Calculated properties

Formula  System  Theory  Remark  Result
a-TiO$_{2}$ (4.1 OH/nm²)  reaction [C4H10O3P]H* + Hf(NMe2)4 → [C4H10O3P]Hf(NMe2)3* + HNMe2 (Hf(NMe2)4 = tetrakis(dimethylamido)hafnium) at a full inhibitor layer of butylphosphonic acid (bound by BuPO3H2 + OH* → PC4H10O3* + H2O; 3.4 per nm²), 1.46 nm² cell, gas at 10 Pa  transition-state theory on optB88-vdW//r2SCAN+rVV10  not checked against measurements; from a constrained structure, not a true saddle; one patch of a glass that a learned potential made; with estimated vibrations  log k (base 10, k in s⁻¹) for the surface reaction from the adsorbed state at 250 °C 10.3; log10 of the reverse rate constant in s⁻¹ at 250 °C 5.1; decadic logarithm of the reaction probability per incident molecule at 250 °C 0.0
a-SiO$_{2}$ (4.1 OH/nm²)  reaction O-[C3H9Si]* + TaCl5 → O-TaCl4* + [C3H9Si]Cl at a full inhibitor layer of (dimethylamino)trimethylsilane (bound by SiMe3(NMe2) + H* → SiC3H9* + C2H7N; 2.8 per nm²), less one molecule per cell,, 1.45 nm² cell, gas at 10 Pa  transition-state theory on HSE06-D3(BJ)//r2SCAN+rVV10  not checked against measurements; one patch of a glass that a learned potential made; the slab has a lower form; with estimated vibrations  log k (base 10, k in s⁻¹) for the surface reaction from the adsorbed state at 400 °C -0.8
non-crystalline Si$_{3}$N$_{4}$ with 4.3 surface NH$_{2}$ and 4.3 surface NH per square nanometer  reaction [C2H3O2]* + MoO2(acac)2 → acac* + [C2H3O2]MoO2(acac) (MoO2(acac)2 = bis(acetylacetonato)dioxomolybdenum) at a full inhibitor layer of acetic acid (bound by AcOH + NH2* → C2H3O2* + NH3; 4.3 per nm²), 1.16 nm² cell, gas at 10 Pa  transition-state theory on HSE06-D3(BJ)//r2SCAN+rVV10  not checked against measurements; a higher saddle may lie on the way; from a constrained structure, not a true saddle; its edge-sharing tetrahedra may be unusually reactive; one patch of a glass that a learned potential made; the slab has a lower form; with estimated vibrations  log k (base 10, k in s⁻¹) for the surface reaction from the adsorbed state at 250 °C -22.1
bare (110) face of molybdenum  reaction Hf(NMe2)4 → C8H23HfN4* + H* (by C-H scission; Hf(NMe2)4 = tetrakis(dimethylamido)hafnium) at a full inhibitor layer of butylphosphonic acid (bound by BuPO3H2 → PC4H10O3* + ½ H2; 5.9 per nm²), 1.54 nm² cell, gas at 10 Pa  transition-state theory on optB88-vdW//r2SCAN+rVV10  not checked against measurements; a surface atom is drawn up, over an unknown barrier; from a constrained structure, not a true saddle; its electronic state is in doubt; the inhibitors move aside, over an unknown barrier; with estimated vibrations  log k (base 10, k in s⁻¹) for the surface reaction from the adsorbed state at 250 °C -84.5
bare Ru(0001)  reaction SiH3(NiPr2) → SiH3* + NiPr2* (SiH3(NiPr2) = (diisopropylamino)silane) at a full inhibitor layer of butanethiol (bound by BuSH → C4H9S* + ½ H2; 5.7 per nm²), less one molecule per cell,, 1.57 nm² cell, gas at 10 Pa  transition-state theory on optB88-vdW//r2SCAN+rVV10  not checked against measurements; from a constrained structure, not a true saddle; the inhibitors move aside, over an unknown barrier; with estimated vibrations  log k (base 10, k in s⁻¹) for the surface reaction from the adsorbed state at 250 °C -16.2
a-Ta$_{2}$O$_{5}$ (4.7 OH/nm²)  reaction [C2H3O2]* + Ru(tmm)(CO)3 → [C2H3O2]Ru(tmm)(CO)2* + CO (Ru(tmm)(CO)3 = tricarbonyl(trimethylenemethane)ruthenium) at a full inhibitor layer of acetic acid (bound by AcOH + OH* → C2H3O2* + H2O; 3.9 per nm²), 1.27 nm² cell, gas at 10 Pa  transition-state theory on optB88-vdW//r2SCAN+rVV10  not checked against measurements; from a constrained structure, not a true saddle; one patch of a glass that a learned potential made; the slab has a lower form; with estimated vibrations  log k (base 10, k in s⁻¹) for the surface reaction from the adsorbed state at 250 °C -4.7
bare (111) face of copper  reaction ethanedithiol → HS* + C2H4* + HS* (in which further bonds part too; ethanedithiol = 1,2-ethanedithiol), 0.88 nm² cell, gas at 10 Pa  transition-state theory on optB88-vdW//r2SCAN+rVV10  r2SCAN+rVV10 missed its lab check on sticking probabilities; with estimated vibrations  log k (base 10, k in s⁻¹) for the surface reaction from the adsorbed state at 250 °C 7.9
bare W(110)  reaction [C3H7O]* + HfCp(NMe2)3 → NMe2* + [C3H7O]Hf(C5H5)(NMe2)2 (HfCp(NMe2)3 = (cyclopentadienyl)tris(dimethylamido)hafnium) at a full inhibitor layer of isopropanol (bound by iPrOH → C3H7O* + ½ H2; 4.0 per nm²), 1.48 nm² cell, gas at 10 Pa  transition-state theory on optB88-vdW//r2SCAN+rVV10  not checked against measurements; a structure isn't fully relaxed; an inhibitor lifts off the surface, over an unknown barrier; an upper limit; from a constrained structure, not a true saddle; the true top may be higher; with estimated vibrations  log k (base 10, k in s⁻¹) for the surface reaction from the adsorbed state at 250 °C -13.6
wurtzite-type CoO(0001) surface with a bridging OH coverage of 5.7 nm⁻² (model of the native oxide of Co)  reaction O-H* + Ru(dmbd)(CO)3 → O-Ru(CO)3(dmbd·H)* (Ru(dmbd)(CO)3 = tricarbonyl(2,3-dimethylbutadiene)ruthenium), 1.40 nm² cell, gas at 10 Pa  transition-state theory on optB88-vdW//r2SCAN+rVV10  r2SCAN+rVV10 missed its lab check on sticking probabilities; a lower path may exist; this method nearly closes the oxide's gap; with estimated vibrations  log k (base 10, k in s⁻¹) for the surface reaction from the adsorbed state at 250 °C -2.6
amorphous InGaZnO4 with 6.9 OH per nm²  reaction [C4H9S]* + HfCl4 → Cl* + [C4H9S]HfCl3 at a full inhibitor layer of butanethiol (bound by BuSH + OH* → C4H9S* + H2O; 5.2 per nm²), less one molecule per cell,, 1.16 nm² cell, gas at 10 Pa  transition-state theory on optB88-vdW//r2SCAN+rVV10  not checked against measurements; from a constrained structure, not a true saddle; one patch of a glass that a learned potential made; the products lie above the transition state; the slab has a lower form; the top may be a constrained point on the way into the layer; with estimated vibrations  log k (base 10, k in s⁻¹) for the surface reaction from the adsorbed state at 250 °C 7.1
a-Al$_{2}$O$_{3}$ (7.2 OH/nm²)  reaction O-[C3H9Si]* + MoOCl4 → O-MoCl4(O[C3H9Si])* at a full inhibitor layer of (dimethylamino)trimethylsilane (bound by SiMe3(NMe2) + H* → SiC3H9* + C2H7N; 2.7 per nm²), 1.11 nm² cell, gas at 10 Pa  transition-state theory on HSE06-D3(BJ)//r2SCAN+rVV10  not checked against measurements; an unconfirmed saddle; one patch of a glass that a learned potential made; the slab has a lower form; with estimated vibrations  log k (base 10, k in s⁻¹) for the surface reaction from the adsorbed state at 400 °C -2.0
bare TiN(100)  reaction [C5H7O2]* + Mo(PhEt)2 → [C5H7O2]Mo(PhEt)* + PhEt (Mo(PhEt)2 = bis(ethylbenzene)molybdenum) at a full inhibitor layer of acetylacetone (enol) (bound by Hacac → C5H7O2* + ½ H2; 3.4 per nm²), less one molecule per cell,, 1.78 nm² cell, gas at 10 Pa  transition-state theory on rev-vdW-DF2//r2SCAN+rVV10  not checked against measurements; from a constrained structure, not a true saddle; its electronic state is in doubt; with estimated vibrations  log k (base 10, k in s⁻¹) for the surface reaction from the adsorbed state at 250 °C -16.6
amorphous WO$_{3}$ with 4.1 OH/nm² (model of the native oxide on W)  reaction O-H* + MoO2Cl2 → O-MoOCl2(OH)*, 1.46 nm² cell, gas at 10 Pa  transition-state theory on HSE06-D3(BJ)//r2SCAN+rVV10  r2SCAN+rVV10 missed its lab check on sticking probabilities; one patch of a glass that a learned potential made; with estimated vibrations  log k (base 10, k in s⁻¹) for the surface reaction from the adsorbed state at 250 °C 10.2
amorphous HfO2 with 6.7 OH per nm²  reaction [C2H5O]* + HfI4 → I* + [C2H5O]HfI3 at a full inhibitor layer of ethanol (bound by EtOH + OH* → C2H5O* + H2O; 5.9 per nm²), 1.19 nm² cell, gas at 10 Pa  transition-state theory on ωB97M-V//r2SCAN+rVV10  not checked against measurements; from a constrained structure, not a true saddle; one patch of a glass that a learned potential made; the products lie above the transition state; with estimated vibrations  log k (base 10, k in s⁻¹) for the surface reaction from the adsorbed state at 250 °C 12.7; decadic logarithm of the reaction probability per incident molecule at 250 °C -0.1
Cu$_{2}$O(100) surface bearing 5.6 bridging OH groups per nm², representing the native oxide of copper  reaction Hf(NMe2)4 → Hf(NMe2)3* + NMe2* (Hf(NMe2)4 = tetrakis(dimethylamido)hafnium) at a full inhibitor layer of 3-hexyne (bound by hexyne + H* → C6H11*; 2.8 per nm²), 1.43 nm² cell, gas at 10 Pa  transition-state theory on HSE06-D3(BJ)//r2SCAN+rVV10  not checked against measurements; a higher saddle may lie on the way; an unconfirmed saddle; with estimated vibrations  log k (base 10, k in s⁻¹) for the surface reaction from the adsorbed state at 250 °C -18.8
Si$_{0.5}$Ge$_{0.5}$(100)-(2×1) slab with one Cl adsorbed on each atom of the surface dimers  reaction SiH4 → SiH3* + H* (opening one of the surface's Si-Ge bonds), 1.22 nm² cell, gas at 10 Pa  transition-state theory on optB88-vdW//r2SCAN+rVV10  r2SCAN+rVV10 missed its lab check on sticking probabilities; one random arrangement of the alloy; with estimated vibrations  log k (base 10, k in s⁻¹) for the surface reaction from the adsorbed state at 250 °C -7.1